Crystal  Space group  Functional  Longitudinal sound velocity vl (polycrystalline) [km s⁻¹]  Transverse sound velocity vt of the polycrystalline aggregate [km s⁻¹]  Debye temperature ΘD from the average sound velocity [K]
MgVS2  C2/m  r²SCAN  6.952  4.123  530.2